rSCAN run on CsKF2 [P4/mmm] (remark: doubtful: it includes the strain energy of another functional's geometry) finished: mixing energy relative to CsF and KF in the Fm-3m structure = 66.58 meV/atom